Computed values

Q: What does HSE06 give for the AgRb2S4V (001) surface (Fddd, #70) (top layer Rb, then 2 S, from the bulk band edges)?
A: The ionisation energy is 4.99 eV.

Q: What does HSE06 give for the BaNb2O11V2 (0001) surface (R-3m, #166) (top layer a half layer of Ba, then O, from the bulk band edges)?
A: The ionisation energy is 6.30 eV.

Task: estimate the HSE06 result for the (10-10) surface of wurtzite MgTe (P63mc) (ending in MgTe over MgTe, from the bulk band edges).
Answer: ionisation energy 6.43 eV

Q: What does HSE06 give for the brownmillerite-type In2O5Sr2 (010) surface (top layer a half layer of O, then O, from the bulk band edges)?
A: The ionisation energy is 6.21 eV.

Task: estimate the HSE06 result for the (110) surface of Ga8As7P (F-43m) (ending in Ga4As3P over Ga4As4, from the bulk band edges).
Answer: ionisation energy 5.33 eV

Q: What does r²SCAN give for the F5KLiY (010) surface (P2_1/c, #14) (top layer Li, then F, F, K, F, F and F, from the bulk band edges)?
A: The ionisation energy is 7.84 eV.

Task: estimate the HSE06 result for the (001) surface of BeZnSi2P4 (I-4) (ending in half a plane of ZnSi over 2 P, from the bulk band edges).
Answer: ionisation energy 5.12 eV

Q: What does HSE06 give for the (11-1) surface of Ba2SrTeO6 (C2/m) (ending in O over SrTeO2, from the bulk band edges)?
A: The ionisation energy is 5.95 eV.